Simulation summary

According to r²SCAN ΔSCF on r²SCAN+rVV10 geometries, a Si atom (bonded to N and 3 C) of intact adsorbed trimethyl(pyrrolidino)silane on amorphous Al$_2$O$_3$ surface with OH at an areal density of 7.2 nm⁻² (coverage 0.90 per nm²) (remark: not checked against measurements; one small patch, and a learned potential made the glass; the surface is metastable, as it has a lower form; a bond of the surface opens) has a core-level Si 2p3/2 binding-energy shift (relative to Si bonded to N and 3 C in gaseous SiMe3(NC4H8)) of 0.73 eV, an initial-state part of the Si 2p3/2 shift (relative to Si bonded to N and 3 C in gaseous SiMe3(NC4H8)) of 1.56 eV and a final-state (screening) part of the Si 2p3/2 shift (relative to Si bonded to N and 3 C in gaseous SiMe3(NC4H8)) of -0.83 eV. At the PBEsol ΔSCF on r²SCAN+rVV10 geometries level, a Si atom (bonded to H and 3 Cl) of intact adsorbed SiHCl3 on adsorbate-free Ru (0001) facet (coverage 0.99 per nm²) (remark: not checked against measurements; at best metastable, as a reacted form is lower) shows a work-function-corrected Si 2p3/2 binding-energy shift (φ of the adsorbate-free surface added) relative to Si coordinated by H and 3 Cl in the free SiHCl$_3$ molecule of -1.47 eV. According to HSE06 ΔSCF on r²SCAN+rVV10 geometries, a Si atom (in C4H10OSi; bonded to O and C, and to 2 O of the surface) of the adsorbed product of the step O-H* + O-Si(nPr)(OMe)2* → (O)2Si(nPr)(OMe)* + MeOH (earlier: Si(nPr)(OMe)3 binds at O-H and loses OMe as MeOH) on amorphous SiO$_2$ surface with OH at an areal density of 4.1 nm⁻² (coverage 0.69 per nm²) (remark: not checked against measurements; one small patch, and a learned potential made the glass; the surface is metastable, as it has a lower form; the product may have lower forms) has a core-level Si 2p3/2 binding-energy shift (relative to Si bonded to 3 O and C in gaseous Si(nPr)(OMe)3) of 1.02 eV.